Simulation summary

crystal, symmetry, case, functional, remark, magnetic moment per atom [μB/atom]
VNbO4, Pmma, +3% uniaxial strain along [010], DFT-LDA, -, 0.26
Ni4ZnO5, Immm, -1.5% biaxial strain in the (001) plane, GGA-PBEsol, doubtful, 0.46
Nb3Mn8Al, P3m1, -1% biaxial strain in the (0001) plane, GGA-PBE, -, 0.09
SmYO2F2, R3m, -, HSE, -, 0.83
EuSiN2, P3m1, -, PBEsol+U, -, 1.75
Ba2RuNbO6, P4/mmm, -, MS2, -, 0.11
CoPtCu6, P-6m2, -, LAK, -, 0.22
Cu2NiAl, Fm-3m, on the lattice of Cu2NiSn, r2SCAN+rVV10, -, 0.00